Relaxed structures from a DFT study of interstitial H near the interface of Al2O3 on cation-terminated In0.5Ga0.5As(001)

They can include metastable forms and reference structures, such as a clean host or a free molecule. Learned potentials proposed many of the starting structures, and made any amorphous part.

A periodic cell (Al116As96Ga56H5In56O196, charge -1), relaxed in HSE06:
525
Lattice="11.849 11.7451 0 -11.849 11.7451 0 0.4268 0.5867 31.418" pbc="T T T"
In -5.33 5.623 0.032
O 7.625 10.391 0.042
In -11.402 11.855 0.024
In -5.339 17.31 0.047
Ga -2.76 3.132 0.099
O -3.988 10.575 0.096
In 0.469 11.872 0.066
Ga -2.763 14.868 0.107
Ga 2.627 3.289 0.214
Ga 2.64 15.088 0.242
In -0.4 6.599 0.27
In -0.341 18.255 0.289
In 6.139 11.818 0.423
In -5.694 11.791 0.468
Ga 8.9 9.201 0.669
Ga -8.934 9.186 0.82
Ga -2.884 9.268 0.808
Ga 2.936 9.226 0.866
As 4.374 4.706 1.525
As 4.393 16.493 1.532
As -1.582 4.718 1.661
As -4.307 7.456 1.749
As -4.198 13.539 1.68
As 7.653 13.537 1.658
As -1.588 16.433 1.683
As -4.315 19.157 1.735
As 1.576 7.487 1.811
As 10.458 10.742 1.769
As -10.181 13.386 1.807
As 1.687 13.421 1.825
As 1.575 19.224 1.83
As -1.308 10.77 1.871
As -7.418 10.627 2.009
As 4.452 10.671 2.033
In 0.057 3.209 3.103
In -5.925 15 3.087
In 0.053 14.951 3.134
In 5.934 15 3.072
Ga 3.12 6.086 3.185
In 6.023 8.954 3.242
Ga -2.818 12.098 3.238
Ga 9.028 12.081 3.205
Ga 3.122 17.844 3.205
In 0.032 20.878 3.233
Ga -2.945 6.075 3.252
In -5.842 8.958 3.272
In 0.091 9.114 3.294
Ga -2.954 17.812 3.254
Ga -8.848 12.087 3.39
Ga 3.014 12.105 3.409
As 1.695 4.628 4.622
As -4.21 10.526 4.632
As 7.641 10.522 4.619
As 1.698 16.379 4.634
As -1.528 1.824 4.694
As -4.316 4.618 4.688
As -7.489 7.599 4.745
As -1.531 7.581 4.678
As 4.361 7.602 4.719
As -7.389 13.536 4.722
As -1.526 13.574 4.728
As 4.471 13.558 4.731
As -4.321 16.359 4.698
As -1.537 19.328 4.665
As -10.191 10.524 4.754
As 1.687 10.543 4.789
In 0.051 0.305 6.144
In 0.112 6.122 6.106
Ga -2.877 9.072 6.145
Ga 8.969 9.072 6.136
In -5.808 11.986 6.126
In 6.048 11.985 6.117
In 0.106 17.878 6.103
Ga -2.911 3.213 6.18
Ga 3.044 3.22 6.163
In -5.851 6.13 6.167
In 5.988 6.136 6.157
Ga -8.83 9.083 6.218
Ga 3.043 9.079 6.223
In 0.054 12.049 6.166
Ga -2.917 14.966 6.198
Ga 3.048 14.974 6.175
As 1.673 1.745 7.624
As -1.507 4.685 7.61
As 4.4 4.681 7.64
As -4.254 7.618 7.623
As 1.663 7.591 7.639
As 7.591 7.618 7.616
As -1.526 10.549 7.622
As -7.426 10.559 7.631
As 4.437 10.561 7.634
As 10.323 10.552 7.611
As -4.254 13.459 7.648
As 1.679 13.495 7.634
As 7.599 13.46 7.64
As -1.507 16.439 7.614
As 1.655 19.338 7.645
As 4.404 16.429 7.652
In 0.072 3.208 9.095
Ga 3.041 6.138 9.104
Ga -2.866 6.154 9.081
In -5.851 9.079 9.105
In 0.061 9.075 9.087
In 6.003 9.076 9.107
Ga -8.805 12.025 9.092
Ga -2.879 12.002 9.114
Ga 3.05 12.022 9.094
Ga 8.973 12.002 9.108
In 6.008 14.948 9.098
In -5.847 14.953 9.097
In 0.07 14.957 9.097
Ga -2.872 17.904 9.079
Ga 3.039 17.888 9.109
In 0.053 20.827 9.086
As 1.658 10.55 10.545
As -10.196 10.553 10.544
As -4.233 4.691 10.551
As 1.657 4.697 10.565
As -1.505 7.596 10.579
As 4.421 7.582 10.574
As -4.245 10.53 10.579
As 7.607 10.531 10.576
As -7.443 13.495 10.568
As -1.505 13.473 10.579
As 4.409 13.492 10.57
As 10.346 13.471 10.577
As -4.236 16.437 10.55
As 1.653 16.444 10.568
As -1.513 19.346 10.576
As 4.419 19.332 10.577
Ga -2.859 3.233 12.019
Ga 3.03 3.235 12.008
Ga -2.888 9.044 12.041
Ga 3.005 9.046 11.981
Ga 8.954 9.042 12.042
In 6.044 12.048 12.024
In -5.806 12.054 12.024
Ga -2.865 14.979 12.02
Ga 3.027 14.976 12.005
Ga 3.002 20.798 11.98
In -5.802 6.148 12.067
In 6.045 6.146 12.071
In 0.094 6.152 12.084
In 0.088 12.004 12.066
In 11.935 12.006 12.069
In 0.083 17.9 12.081
As -7.453 10.522 13.365
As 4.398 10.515 13.366
As 1.653 1.818 13.488
As -1.484 4.653 13.546
As 4.422 4.662 13.494
As -1.526 10.497 13.5
As 10.312 10.499 13.497
As -4.228 13.556 13.495
As 1.65 13.562 13.49
As 7.623 13.553 13.49
As -1.493 16.403 13.546
As 4.415 16.41 13.484
As -4.197 7.582 13.579
As 1.67 7.642 13.56
As -4.202 19.326 13.585
As 1.658 19.395 13.551
Ga -8.772 12.028 14.774
Ga 3.075 12.022 14.77
In -5.854 9.15 14.884
In 5.983 9.138 14.895
Ga -2.856 12.044 14.902
Ga 8.986 12.042 14.904
Ga 3.05 17.871 14.939
Ga 3.064 6.121 14.958
In -5.875 14.948 15.017
In 5.972 14.949 14.997
In 0.09 3.232 15.097
Ga -2.816 6.074 15.079
In -0.035 9.002 15.062
In 0.085 14.984 15.094
Ga -2.835 17.808 15.089
In -0.047 20.752 15.056
As -10.265 10.717 16.214
As 1.603 10.708 16.227
As -4.383 10.76 16.312
As 7.446 10.766 16.313
As -7.32 13.217 16.349
As 4.519 13.231 16.338
As 4.514 7.569 16.398
As 4.503 19.321 16.363
As 1.788 4.682 16.504
As -1.475 13.362 16.49
As 10.374 13.355 16.489
As 7.641 16.292 16.523
As 1.757 16.468 16.498
As -4.207 16.284 16.554
As -1.432 7.435 16.685
As -1.459 19.198 16.68
Ga 2.909 9.06 17.425
Ga 2.896 20.804 17.39
Ga -3.072 9.099 17.494
Ga 8.754 9.115 17.508
Ga 3.08 14.672 17.632
Ga -8.738 14.64 17.686
In -5.439 6.451 17.785
In -5.43 18.187 17.836
In 0.421 0.522 18.02
In 0.424 12.267 18.006
Ga -2.981 14.541 18.046
Ga 8.874 14.578 18.008
O 1.543 8.007 18.171
O 1.529 19.765 18.157
In 0.558 6.173 18.324
In -5.722 12.135 18.296
In 6.103 12.143 18.292
In 0.49 17.962 18.323
O -4.464 8.159 18.372
O 7.39 8.163 18.413
O 1.65 2.114 18.62
O 1.629 13.893 18.584
O -3.947 13.177 18.948
O 7.861 13.248 18.931
O 4.352 15.09 18.942
H -2.207 3.727 19.021
O -7.484 15.084 18.975
O -8.994 10.029 19.05
O 2.853 10.016 19.103
O -3.059 10.128 19.124
O 8.771 10.168 19.123
H -2.24 15.446 19.072
O 3.415 6.02 19.546
O 3.389 17.773 19.509
Al 1.398 8.976 19.617
O -7.422 12.461 19.618
O 4.367 12.453 19.6
Al 1.388 20.767 19.584
Al -4.606 9.29 19.744
O -6.095 10.249 19.656
O 5.77 10.271 19.682
O 0.793 4.606 19.786
Al 4.616 4.828 19.832
Al 7.253 9.3 19.782
O 0.738 16.393 19.773
Al 4.597 16.594 19.79
O -5.742 17.573 19.822
O 6.086 17.587 19.776
O -0.311 21.105 19.843
O -0.292 9.358 19.877
O -0.18 11.789 19.918
O 11.661 11.788 19.936
Al 1.224 2.937 20.124
Al -1.624 10.654 20.126
Al 10.216 10.653 20.13
Al -7.792 10.804 20.13
Al 1.18 14.729 20.072
Al 4.081 10.793 20.153
O -0.017 6.962 20.464
O -0.054 18.712 20.461
Al 4.406 14.005 20.574
Al -7.289 13.966 20.667
O -0.342 2.517 20.84
Al 8.049 13.238 20.753
Al -3.849 13.255 20.803
O -5.453 14.138 20.791
O -0.348 14.267 20.821
O 6.309 13.964 20.897
O 2.292 20.078 20.935
Al 3.154 6.796 21.044
O 2.326 8.308 20.962
Al 3.121 18.572 20.988
O -2.236 12.249 21.11
O 9.605 12.254 21.119
O 2.637 14.701 21.078
O 2.666 2.846 21.162
Al 0.5 5.515 21.249
O -4.597 8.203 21.177
O 7.229 8.223 21.222
Al -5.614 6.722 21.345
Al 0.47 17.279 21.261
Al -0.813 20.101 21.334
Al 6.239 6.715 21.39
Al -0.785 8.353 21.352
O -2.21 9.574 21.436
O -7.094 15.771 21.422
O 4.795 15.779 21.369
O -2.229 21.301 21.408
O 8.607 14.858 21.493
Al -0.379 12.602 21.613
Al 11.452 12.601 21.627
O -3.237 14.837 21.624
O -8.81 10.699 21.678
O 3.249 10.617 21.803
O -4.453 11.91 21.916
O 7.386 11.96 21.936
Al 6.745 15.45 21.895
Al -1.516 3.3 21.955
O 2.149 5.641 21.993
O 4.602 6.903 22.012
Al -1.504 15.038 21.968
Al -5.084 15.444 21.956
O 2.147 17.425 21.987
O 4.587 18.678 21.962
O -0.852 4.926 22.232
O -7.337 12.799 22.202
O 4.343 12.953 22.166
O -0.869 16.671 22.257
O 6.979 17.196 22.338
Al 3.095 4.088 22.436
O -10.594 12.704 22.401
O 1.301 12.679 22.364
Al 3.098 15.845 22.429
O -4.908 17.212 22.43
Al 2.166 21.032 22.446
O -1.91 7.403 22.463
Al -3.316 8.555 22.49
O 0.409 9.025 22.541
Al 2.236 9.224 22.485
O -1.918 19.156 22.463
Al -3.307 20.327 22.517
O 0.359 20.808 22.516
Al 6.023 12.867 22.607
H -6.526 10.231 22.71
Al -5.99 11.725 22.738
Al -8.938 12.183 22.735
Al -2.765 11.448 22.753
Al 9.023 11.527 22.817
Al 2.914 12.107 22.813
O -0.9 11.421 22.991
O 10.901 11.46 23.02
O -0.773 14.059 23.243
O -0.815 2.352 23.277
O 6.566 14.47 23.348
Al -1.512 6.05 23.494
O -5.401 14.682 23.55
Al -1.578 17.804 23.511
O 1.642 3.764 23.628
O 2.961 8.069 23.643
O 1.641 15.502 23.593
O 2.918 19.863 23.591
O 4.212 4.71 23.721
O -3.264 9.962 23.664
O 8.608 10.008 23.682
O 4.192 16.523 23.673
Al 1.059 2.085 23.799
O -4.204 7.687 23.83
Al 0.036 10.219 23.811
Al 1.08 13.811 23.773
Al 3.838 18.327 23.765
Al -0.005 21.983 23.808
Al 3.926 6.517 23.943
O -2.932 12.89 23.861
O -4.144 19.495 23.879
Al -4.494 5.981 24.019
O 8.877 12.935 23.968
O 1.867 10.322 24.058
Al -4.67 17.848 24.146
O 1.817 22.071 24.059
O -2.839 5.182 24.237
O -8.999 13.04 24.323
O 2.83 13.05 24.343
O -2.915 16.99 24.284
O -0.045 6.388 24.44
O -5.561 12.115 24.445
O 6.197 12.254 24.378
Al -4.459 13.472 24.424
O -0.071 18.127 24.425
Al 7.372 13.558 24.596
Al 1.241 5.14 24.734
O 5.446 6.975 24.672
Al -6.423 15.647 24.696
Al 1.203 16.872 24.699
O 5.297 18.545 24.732
Al -1.505 13.431 24.881
Al 10.343 13.451 24.927
Al -3.623 8.938 25.099
Al 2.471 8.957 25.087
Al 8.254 8.993 25.126
Al 2.449 20.727 25.063
O -0.771 9.569 25.231
O 0.277 13.197 25.215
Al 5.076 16.483 25.222
O 6.847 16.552 25.233
O 2.659 17.696 25.219
O -0.781 21.325 25.235
O 0.275 1.486 25.253
O 2.681 5.98 25.251
O -5.059 16.565 25.322
O -5.428 9.53 25.443
O 6.426 9.621 25.468
O -2.329 7.571 25.552
O -2.301 19.342 25.586
Al -3.272 4.155 25.722
Al -0.383 7.792 25.709
Al -3.309 15.884 25.681
Al -0.393 19.538 25.707
O -1.582 3.378 25.801
O -1.585 15.105 25.752
Al -6.406 8.145 25.894
Al 5.477 8.211 25.917
Al 6.087 11.295 25.854
Al -8.151 13.149 25.887
Al 3.705 13.279 25.867
O -3.98 14.216 25.928
O -7.169 14.678 25.943
O 4.633 14.846 25.95
Al -5.699 11.194 25.964
O 7.86 14.28 26.074
O 1.305 8.348 26.22
O 3.796 8.792 26.209
O -2.071 12.246 26.241
O 1.301 20.078 26.196
O 3.778 20.509 26.182
O 1.058 4.374 26.318
O 9.78 12.258 26.299
O 1.052 16.078 26.284
O 4.591 11.89 26.547
O -7.223 11.802 26.575
O -3.197 9.71 26.689
O 8.682 9.704 26.742
Al -1.512 10.521 26.69
Al 10.356 10.512 26.713
Al 0.76 12.825 26.826
Al 0.745 1.083 26.867
O 4.565 17.165 26.899
Al 2.706 5.191 27.009
Al 2.645 16.894 26.969
O -0.628 18.295 27.032
Al -2.385 18.36 27.038
Al -0.387 3.697 27.094
O 4.499 5.5 27.096
O -0.656 6.604 27.058
Al -2.417 6.662 27.057
O -5.226 7.468 27.085
O 0.275 11.208 27.063
O -9.434 13.208 27.123
O 2.405 13.298 27.105
Al -0.415 15.435 27.063
O 0.267 22.951 27.065
O 6.625 7.568 27.166
O 6.934 12.091 27.222
O -3.066 16.77 27.232
O -3.086 5.057 27.263
O -4.864 12.078 27.273
Al -3.354 13.05 27.318
Al 8.472 13.014 27.385
Al 2.673 8.17 27.626
Al 2.657 19.884 27.575
Al -6.969 15.532 27.663
Al 4.858 15.492 27.708
O -0.286 13.838 27.85
O -0.293 2.099 27.894
O 1.99 6.525 28.009
Al -4.149 8.835 28.033
O 1.988 18.235 27.955
O 3.091 3.806 28.133
Al 7.826 8.767 28.097
Al 5.64 18.108 28.135
Al 5.614 6.39 28.167
O -0.969 9.469 28.207
O 3.103 15.624 28.18
O -0.888 21.135 28.181
Al 5.403 12.276 28.347
Al 0.33 6.233 28.443
Al -6.398 12.249 28.378
O -6.903 13.952 28.448
Al 0.344 17.944 28.422
O 4.219 19.357 28.394
O -2.931 7.471 28.47
O 4.25 7.791 28.452
O -5.689 9.7 28.47
O 4.891 13.951 28.475
O -3.046 14.428 28.475
O 8.841 14.415 28.539
O -5.521 16.406 28.465
O 6.298 16.387 28.457
O -2.854 19.136 28.489
Al 0.403 10.452 28.617
Al 0.422 22.183 28.61
O -0.08 4.53 28.686
O 2.003 9.595 28.697
Al -8.739 13.781 28.731
Al 3.067 13.786 28.737
Al -3.812 15.982 28.703
Al 8.038 15.969 28.719
O -0.066 16.249 28.667
O 2.042 21.338 28.65
O 6.432 9.774 28.775
O 9.139 12.027 28.848
O -2.59 12.076 28.805
O 3.72 11.974 29.119
O -8.075 11.991 29.164
Al -1.266 13.167 29.207
Al 10.481 13.153 29.213
Al -6.604 8.588 29.432
Al -1.797 8.487 29.452
Al 5.324 8.639 29.531
O -3.333 9.524 29.502
O 8.71 9.463 29.545
Al -1.681 20.16 29.465
O -0.354 7.205 29.68
Al -8.756 10.541 29.732
Al 7.855 10.994 29.651
Al -3.779 11.172 29.738
O -0.071 11.804 29.718
O 11.73 11.782 29.695
O -0.272 18.903 29.69
O -5.656 7.112 29.771
O 6.184 7.104 29.818
Al 3.074 10.537 29.764
O -5.314 12.082 29.847
O 6.475 12.173 29.808
O 1.734 2.15 29.903
O 1.723 13.927 29.915
Al 0.618 3.528 29.999
Al 0.624 15.308 30.021
O -3.536 4.74 30.445
O -3.522 16.467 30.447
O -0.981 2.678 30.56
O -7.625 9.43 30.565
O 4.256 9.493 30.614
O -0.968 14.44 30.551
H -7.728 15.028 30.656
H 4.108 15.066 30.668
O 1.457 4.636 31.069
O 1.46 16.429 31.081
O -1.374 8.791 31.188
O -9.686 10.807 31.203
O 2.173 10.829 31.245
O -1.3 20.453 31.221
